First-principles data

When the Hf1 N4 Ti2 (011) surface (Cmcm) is calculated with r2SCAN+rVV10, the surface energy is 2.3 J/m².

When Hf3 O8 Sn1 (P2) is calculated with r2SCAN meta-GGA, the volume is 12 Å³ per atom.